crystal, space group, case, functional, computed electronic gap between occupied and empty levels [eV]
Ga8P3As5, R3m, "neutral As vacancy (site 3 of 5), 48-atom cell", DFT-LDA, 0.000